Calculated properties

Calculations on Ni$_2$CuGa [No. 123] with SCAN+rVV10 yield a D(E) averaged from about 0.2 eV below to about 0.2 eV above E$_F$ of 0.311 states/eV per atom.
With WC, we obtain for BaTeCl6 [C2] (remark: doubtful) a calculated electronic band gap of 1.39 eV.
With r²SCAN, we obtain for ZrNbTa$_2$Ge$_2$ [No. 99] a D(E) averaged from about 0.2 eV below to about 0.2 eV above E$_F$ of 0.404 states/eV per atom.
Calculations on W$_3$Pd$_2$ [No. 139] with GGA-PBEsol yield a D(E) averaged from about 0.2 eV below to about 0.2 eV above E$_F$ of 0.744 states/eV per atom.
With MACE-MPA-0 (machine-learned potential), we obtain for Lu2CN2O2 [P63/mmc] (remark: doubtful: the cell is unstable against strain in DFT) a Hill-averaged shear modulus G$_H$ of 52.72 GPa, a Young's modulus E in the Hill approximation of 141.4 GPa, an elastic modulus C$_{11}$ of 208.7 GPa, an elastic modulus C$_{12}$ of 115.2 GPa, an elastic modulus C$_{13}$ of 92.69 GPa and an elastic modulus C$_{33}$ of 328.7 GPa.
Calculations on H$_8$Mn$_3$P$_2$O$_{12}$ [No. 14] with PBEsol+U (remark: not the ground state) yield a net spin moment of 0.60 μ_B/atom.
With HSEsol, we obtain for TiSn$_3$S$_6$Se$_2$ [No. 166] an absorption edge at α = 10 μm⁻¹ of 1.657 eV, a R at 589 nm of 30.34 %, an index of refraction n for 589 nm light of 3.231, an extinction coefficient at 589 nm of 0.808, an index of refraction n for 193 nm light of 2.243 and an extinction coefficient at 193 nm of 2.125.
With GGA-PBEsol, we obtain for Nb2ZrTaW4Si4 [Amm2] a formation energy per atom of -0.42 eV atom⁻¹.
With MACE-MPA-0 (machine-learned potential), we obtain for TaNi$_4$Al$_5$ [No. 123] ((001)-plane biaxial strain: +0.5%) a V/N of 12.9 Å^3/atom.
With LAK, we obtain for ZrTaSnS$_6$ [No. 8] a D(E) averaged from about 0.2 eV below to about 0.2 eV above E$_F$ of 0.250 states/eV per atom.
Calculations on pentaniobium trisilicide (Nb$_5$Si$_3$) [No. 140] ((110)-plane biaxial strain: -1.2%) with r²SCAN yield a D(E) averaged from about 0.4 eV below to about 0.4 eV above E$_F$ of 0.390 states/eV per atom, an E(ε) − E(0) of 6.039 meV per atom and an average in-plane normal stress (+ tensile, − compressive) of -5.122 GPa.
With SevenNet-l3i5 (machine-learned potential), we obtain for Ru$_2$NiSnSi$_2$ [No. 123] (same cell size and shape as Ru$_2$NiGeSi$_2$) (remark: doubtful: a control may not isolate what it is meant to, or may not be quite as described) an elastic modulus C$_{44}$ of 62.88 GPa.
With HSE06, we obtain for Ca2USb2O10 [C2/m] a mean distance between the antimony site and the 4 closest atoms of 1.925 angstrom.
Calculations on CdMg$_7$S$_6$Se$_2$ [No. 156] with LDA yield a conduction-band effective mass of 0.25 m₀.
Calculations on Co2NiAl2 [R3m] with LDA yield a D(E) averaged from about 0.2 eV below to about 0.2 eV above E$_F$ of 1.119 states/eV per atom, a spin polarization P close to the Fermi level of -57.40 % and a largest single-site spin moment (m$_{max}$) of 0.903 μ_B.
Calculations on CGe$_{14}$Si [No. 156] with GGA-PBEsol yield a V/N of 21.4 Å^3/atom.
With HSE06, we obtain for LaPbHfAs$_3$ [No. 11] a calculated electronic band gap of 0.00 eV.
With SevenNet-0 (machine-learned potential), we obtain for La4TiTeSe2 [I4/mmm] a Hill-averaged shear modulus G$_H$ of 13.32 GPa, a Young's modulus E in the Hill approximation of 36.53 GPa, an elastic modulus C$_{11}$ of 103.8 GPa, an elastic modulus C$_{12}$ of 21.43 GPa, an elastic modulus C$_{13}$ of 19.06 GPa and an elastic modulus C$_{33}$ of 99.43 GPa.
With SevenNet-l3i5 (machine-learned potential), we obtain for TaMoCr2C2 [Pm] a bulk modulus of 260 GPa.
Calculations on HgMg$_4$S$_5$ [No. 82] ([110] axis strained uniaxially by +3%) with HSE06 yield a length of lattice vector c of 5.606 angstrom, a theoretical density of 3.251 g/cm^3, a mean distance to the closest neighbouring atom of 2.462 angstrom, a minimum first-shell distance around Hg of 2.572 angstrom, a maximum first-shell bond length around mercury of 2.575 angstrom and an average strain perpendicular to the loading direction of -1.115 %.
With GGA-PBEsol, we obtain for Sc$_4$H$_{11}$F [No. 8] (remark: without LO-TO splitting) a highest optical phonon frequency at Γ of 1542 cm^-1.
With r2SCAN-L, we obtain for Pt$_2$Al$_3$ [No. 194] (P = 9 GPa) a V/N of 16.1 Å^3/atom.
With EAM (force field), we obtain for Fe$_5$Pt$_4$Ni$_4$ [No. 87] (remark: without LO-TO splitting) a highest optical phonon frequency at Γ of 271 cm^-1.
With HSE06, we obtain for Ti$_3$Ru$_4$Ni$_2$Al$_3$ [No. 164] (P$\bar{3}$m1 ordered phase, 67% dissimilar pairs) (remark: doubtful: it includes the strain energy of another functional's geometry) a formation energy per atom of -0.93 eV atom⁻¹.
With LDA, we obtain for MnTeS2 [R-3m] a D(E) averaged from about 0.2 eV below to about 0.2 eV above E$_F$ of 0.657 states/eV per atom, a mean Fermi velocity ⟨v$_F$⟩ of 3.889 10⁵ m/s, a spin polarization P close to the Fermi level of -52.06 %, a largest single-site spin moment (m$_{max}$) of 1.859 μ_B, a MCA energy density (+ easy axis, − easy plane) of -1.486 MJ/m³ and a m$_L$ (most magnetic element) of 0.020 μ_B.
With PET-OMAD-S+D3(BJ) (machine-learned potential), we obtain for Al$_2$SeS [No. 11] a bulk modulus of 38 GPa.
Calculations on MnNi3Ga2 [P-3m1] (spins up-up-down) with r²SCAN (remark: doubtful) yield an energy difference ΔE with respect to the FM-initialised solution of -12.10 meV per Mn atom.
With GGA-PBEsol, we obtain for Al$_2$Cu [No. 141] a D(E) averaged from about 0.2 eV below to about 0.2 eV above E$_F$ of 0.332 states/eV per atom.
With GGA-PBEsol, we obtain for SrTiO3 [Amm2] a relative energy E$_{rel}$ (reference: P4mm structure) of -0.04 meV per atom.
Calculations on Ca$_2$La$_3$YO$_8$ [No. 38] with WC yield a calculated E$_g$ (direct) of 2.482 eV.
With r²SCAN, we obtain for Rb$_2$LaYTe$_4$ [No. 10] a unit-cell edge length a of 8.028 angstrom, a b-axis lattice constant of 4.632 angstrom, a length of lattice vector c of 8.916 angstrom, a theoretical density of 4.772 g/cm^3, a mean distance to the closest neighbouring atom of 3.282 angstrom and a β angle of the conventional unit cell of 107.4 degrees.
Calculations on 2H-tungsten ditelluride [No. 194] with LDA yield a V/N of 23.9 Å^3/atom.